Simulation summary

* RhNiCu intermetallic [#107]: AM05 D(E) averaged from about 0.2 eV below to about 0.2 eV above E_F 1.451 states/eV per atom, average electron speed at the Fermi level 2.482 10⁵ m/s, spin polarisation near the Fermi level -24.47 %, maximum site-projected spin moment 0.504 μ_B
* wurtzite AlAs [P63mc], on the lattice of GaAs: PBE+D4 single-crystal elastic constant C33 152.6 GPa, single-crystal elastic constant C44 31.29 GPa, Poisson's ratio (Voigt–Reuss–Hill average) 0.277, polycrystalline longitudinal sound velocity 5.819 km s⁻¹, polycrystalline shear wave velocity 3.233 km s⁻¹, elastic Debye temperature θ_D 378.5 K; vs experimental value: unstrained AlAs (F-43m): longitudinal speed of sound = 5.7 km/s (approximate, derived from GaAs/AlAs superlattice line frequencies with elastic model, along growth axis, Raman folded acoustic phonons); unstrained AlAs (sphalerite, F-43m): Debye temperature = 417 K; unstrained AlAs (zincblende, F-43m): Poisson's ratio = 0.3
* gold copper vanadium selenide (AuCuV2Se4) [#187], at 10 GPa: DFT-PBE D(E) averaged from about 0.2 eV below to about 0.2 eV above E_F 0.406 states/eV per atom
* titanium manganese molybdenum oxide (TiMnMoO7) [#2]: PBE+U formation energy from the elements -2.34 eV/atom